| crystal | space group | functional | remark | ΔE_mix vs. Cmm2 Ga3AlN2P2 and Cmm2 Ga3AlN2Sb2 [meV atom⁻¹] |
|---|---|---|---|---|
| Ga3AlN2SbP | Cm | DFT-r2SCAN | doubtful: the cell and its end members may not have kept one structure | 85.51 |